DFT results

GGA-PBEsol predicts that Zr₂NbPd (P4/mmm, no. 123) has a lowest zone-centre optic mode frequency (negative when imaginary) of 115.7 cm⁻¹, a basal-plane resistivity due to electron-phonon scattering at 300 K of 22.89 μΩ cm, a phonon-limited resistivity along the c axis at 300 K of 31.28 μΩ cm, an electron-phonon coupling constant λ of 0.509 and an electron MFP at 300 K of 4.564 nm. GAM gives Ba₂PSbO₆ (Fm-3m, no. 225) a lowest zone-centre optic mode frequency (negative when imaginary) of -215.0 cm⁻¹, a direction-averaged optical dielectric constant of 5.651, a long-wavelength refractive index n∞ averaged over polarisation directions of 2.377 and a ne − no of 0.000. GGA-PBEsol gives Ti₂V₃C₄ (C2/m, no. 12) a lowest zone-centre optic mode frequency (negative when imaginary) of 223.5 cm⁻¹. PET-MAD-S 1.6 (machine-learned potential) predicts that Ga₂Al₄N₃As₃ (Cm, no. 8) has a lowest zone-centre optic mode frequency (negative when imaginary) of 70.87 cm⁻¹. r²SCAN predicts that Sc₂SnSe (R-3m, no. 166) (remark: doubtful: it relaxed to a cell whose proportions differ from the given one's by over 8%) has a lowest zone-centre optic mode frequency (negative when imaginary) of 130.4 cm⁻¹. rVV10 predicts that InSiTe₃ (C2/m, no. 12) has a lowest zone-centre optic mode frequency (negative when imaginary) of 31.22 cm⁻¹. LDA predicts that 1T-vanadium(IV) sulfide has a lowest zone-centre optic mode frequency (negative when imaginary) of 264.2 cm⁻¹. MACE-MPA-0 (machine-learned potential) predicts that Sc₃PtO (Pm-3m, no. 221) has a lowest zone-centre optic mode frequency (negative when imaginary) of 21.23 cm⁻¹. EAM (force field) predicts that MoAg₂ (R-3m, no. 166) has a lowest zone-centre optic mode frequency (negative when imaginary) of 55.01 cm⁻¹. r²SCAN predicts that La₇In (Fm-3m, no. 225) (+3% uniaxial strain along [110]) has a lowest zone-centre optic mode frequency (negative when imaginary) of -31.04 cm⁻¹. r²SCAN predicts that Pb₆Se₃TeS₂ (C2/m, no. 12) has a lowest zone-centre optic mode frequency (negative when imaginary) of -59.57 cm⁻¹. PET-MAD-S 1.6 (machine-learned potential) gives In₂GaAlSb₃As (P1, no. 1) (-2% biaxial strain in the (001) plane) a lowest zone-centre optic mode frequency (negative when imaginary) of 49.27 cm⁻¹. PET-OMAD-S+D3(BJ) (machine-learned potential) predicts that InAl₄As₂Sb₃ (Cm, no. 8) has a lowest zone-centre optic mode frequency (negative when imaginary) of 38.34 cm⁻¹. PET-OMat-S (machine-learned potential) predicts that Mg₂CdZn₂Se₅ (R3m, no. 160) has a lowest zone-centre optic mode frequency (negative when imaginary) of 31.20 cm⁻¹. GGA-PBEsol gives La₃Tl₃S₃TeSe₂ (Cm, no. 8) (+1.8% shear strain between [100] and [010]) a lowest zone-centre optic mode frequency (negative when imaginary) of 32.51 cm⁻¹, a direction-averaged optical dielectric constant of 8.077 and a long-wavelength refractive index n∞ averaged over polarisation directions of 2.842. r2SCAN+D3(BJ) predicts that InGa3Te3S (P3m1) (+2% biaxial strain in the (0001) plane, other dimensions held) has a lowest zone-centre optic mode frequency (negative when imaginary) of 15.89 cm⁻¹. r²SCAN predicts that Ba5MgS6 (C2/m) has a lowest zone-centre optic mode frequency (negative when imaginary) of -64.86 cm⁻¹, a direction-averaged optical dielectric constant of 4.583 and a long-wavelength refractive index n∞ averaged over polarisation directions of 2.141. SevenNet-l3i5 (machine-learned potential) gives ScTaB₄ (Immm, no. 71) a lowest zone-centre optic mode frequency (negative when imaginary) of 171.4 cm⁻¹. HSE predicts that Ti2RhNi (P4/mmm) (on the lattice of Sc2RhNi) has a lowest zone-centre optic mode frequency (negative when imaginary) of -89.40 cm⁻¹. MACE-MPA-0 (machine-learned potential) predicts that LaPtIn₃ (I4mm, no. 107) has a lowest zone-centre optic mode frequency (negative when imaginary) of 37.43 cm⁻¹. r2SCAN+D3(BJ) predicts that vulcanite cupric telluride (Pmmn, no. 59) (+4.5% biaxial strain in the (001) plane) has a lowest zone-centre optic mode frequency (negative when imaginary) of 73.94 cm⁻¹. GGA-PBEsol predicts that TiAu₅ (Cmmm, no. 65) (at 10 GPa) has a lowest zone-centre optic mode frequency (negative when imaginary) of 70.45 cm⁻¹. LDA gives CsRbSn2O3 (R-3m) (-2.4% biaxial strain in the (10-10) plane) a lowest zone-centre optic mode frequency (negative when imaginary) of 25.18 cm⁻¹. HSE gives CaAg (Cmcm) a lowest zone-centre optic mode frequency (negative when imaginary) of 72.37 cm⁻¹.